First-principles data

Crystal  Symmetry  Case  Theory  Result
CsAlS2  C2/c  -  DFT-r2SCAN  mean atomic volume 31.4 Å3/atom
CsPd4Si4  I4/m, tetragonal  -  r2SCAN+rVV10  energy width ΔE of the transparent range above the lowest plasmon resonance 0.00 eV; width of the photon-energy interval showing hyperbolic behaviour 0.00 eV; C* (CIE L*C*h) 2; L* 75; colour coordinate a* -2; b* (yellowness/blueness) -1
ScNb7  Im-3m, cubic  -  DFT-r2SCAN  mean atomic volume 18.5 Å3/atom
Cs2SrH2F2  I4/mmm, tetragonal  -  DFT-r2SCAN  magnetic moment 0.00 μB per atom
Ba3(BO3)2  R-3c, rhombohedral  -  r2SCAN+rVV10  mean atomic volume 15.7 Å3/atom
KAgF4  C2/m, monoclinic  -  DFT-HSE06  calculated band gap E_g 3.96 eV
chalcopyrite MgSiN2  I-42d, tetragonal  -  DFT-r2SCAN  heat of formation -1.34 eV/atom
Ta3Nb3BeSn2  P-62m, hexagonal  element: Sn  PBEsol, harmonic  one-dimensional root mean square displacement of tin atoms at 298 K (PBEsol) 0.067 Å